First-principles data

Within MACE-MPA-0 (machine-learned potential), Be5MgS4Te2 [P3m1] is found to have a volume of 19 Å³ per atom.
Within HSE06, AlSbO2 [C2/m, monoclinic] is found to have a volume of 13 Å³ per atom.
Be6Te5O [P31m, trigonal] was studied in LDA, where its volume equals 18 Å³ per atom.
Within TPSS, Ba2ScSbO6 [Fm-3m] is found to have a volume of 14 Å³ per atom.
Ba2LuPO6 [Fm-3m, cubic] was studied in rSCAN, where its volume equals 13 Å³ per atom.
Within r2SCAN, MgZrO3 [Imma, orthorhombic] is found to have a volume of 12 Å³ per atom.
Within SevenNet-0 (machine-learned potential), FeSi-type RuSi [P2_13, cubic] ((001) in-plane biaxial strain of +1.5%) is found to have a volume of 13 Å³ per atom.
Within PBEsol, SrCu2O2 [I4_1/amd, tetragonal] ((001) in-plane biaxial strain of +1.5%) is found to have a volume of 15 Å³ per atom.
Al2PAs [Pmc21] (+1.5% uniaxial strain along [100]) was studied in PBEsol, where its volume equals 22 Å³ per atom.
Within HSE06, Mg2Cd2S3Te [Cmmm, orthorhombic] is found to have a volume of 21 Å³ per atom.
Within SOGGA11, B2NP [I-42d, tetragonal] ((001) in-plane biaxial strain of -1.2%) is found to have a volume of 8 Å³ per atom.
Within PBEsol, CdB [R-3m, rhombohedral] is found to have a volume of 13 Å³ per atom.